DFT results

Q: What does RPBE//rev-vdW-DF2 give for the reaction CH3OH* → CH3* + OH* on Rh(211) precovered with 5.6 Cl per nm² (1.07 nm² cell) (remark: not checked against measurements)?
A: The ΔE$_{rxn}$ (species adsorbed separately) is 0.41 eV.

Q: What does PBEsol on rescaled r2SCAN geometries give for F trapped at a vacancy in Os (#194) (equilibrium vacancies, 1 bar HF + 1 bar H$_2$, compound formation excluded) (remark: not checked against measurements)?
A: The log₁₀ c$_{eq}$ (dissolved F atoms per host atom, T = 100 °C) is -85.5, the log₁₀ c$_{eq}$ (dissolved F atoms per host atom, T = 400 °C) is -49.3 and the log₁₀ c$_{eq}$ (dissolved F atoms per host atom, T = 800 °C) is -32.4.

Task: estimate the r2SCAN ΔSCF on HSE06 geometries result for an N atom (bonded to 1 Al at 1.92 Å and 3 Ga at 1.94 to 1.97 Å; 3.2 Å from the defect's centre; 1.0 Å into the Al0.25Ga0.75N from the interface at the Ga face (0001) of GaN) at an N vacancy (charge +1; 1.6 Å into the GaN from the interface at the Ga face (0001) of GaN) in a stack of Al$_{0.25}$Ga$_{0.75}$N/GaN(0001) with the Al$_{0.25}$Ga$_{0.75}$N coherently strained to the substrate (remark: atoms' shifts narrowly missed their lab check; one small model of the interface; the alloy is an ordered stand-in).
Answer: ΔE$_B$(N 1s) relative to the same atom in the defect-free system 0.36 eV

Task: estimate the r2SCAN+rVV10 result for one Xe atom in TiSi$_2$O$_6$ in non-crystalline form (at one cell's bottleneck, in a ring of 2 Ti, 5 Si and 7 O atoms, centred 1.53 Å from the nearest atom of the undisturbed glass, closest contact Xe to Ti 2.74 Å, at the transition state) (remark: a learned potential made the glass; bonds of the glass change).
Answer: Bader charge on Xe 0.14 e, max. glass-atom displacement 1.48 Å and glass strain energy 1.91 eV

Task: estimate the PBEsol result for the band of the Mo-Cl stretch of Cl bonded to Mo (one mode per cell) at the reacting site after the step O-MoCl4* + H2O → O-MoCl3(OH)* + HCl (earlier: MoCl5 binds at O-H and loses Cl as HCl) on α-cristobalite SiO2(101) with 4.9 single silanols per nm² (1.6 nm² cell) (remark: such values missed their lab check in r2SCAN+rVV10; the product may have lower forms; less sure, as it couples to atoms that were held).
Answer: harmonic normal-mode frequency 422 cm^-1

Q: What does HSE06 give for the Va$_{Ge}$-F$_{i}$ complex in Ge (at the measured lattice, charge 0, spin 1/2, about Cs symmetry, nucleus: Ge with 4 Ge at 2.45 Å, 6.15 Å from the atom with the most spin) (remark: sensitive to the k-mesh; the isotropic part lacks core polarization)?
A: The ⁷³Ge principal hyperfine coupling constant of smallest magnitude is -8.28 MHz, the germanium-73 hyperfine tensor eigenvalue with the middle absolute value is -8.52 MHz and the principal component of A(⁷³Ge) with the largest absolute value is -12.2 MHz.

Task: estimate the PBEsol on rescaled r2SCAN geometries result for a free-standing 0.61 nm thick (110) film of AlMo$_3$ (#223) (7-atomic-layer slab, Mo-terminated on both sides, unrelaxed spacing of 0.87 Å to the subsurface Al layer) (remark: this method missed its lab check on elements' work functions).
Answer: work function 3.87 eV

Task: estimate the PW6B95-D3(BJ)//ωB97X-D3(BJ) result for the reactant complex of the gas-phase abstraction Ta(N(CH$_3$)$_2$)5 + CH$_3$ → Ta(CH$_3$NCH$_2$)(N(CH$_3$)$_2$)4 + CH$_4$ (doublet spin state) (remark: not checked against measurements).
Answer: enthalpy relative to the separated reactants at 298 K -15.5 kJ mol⁻¹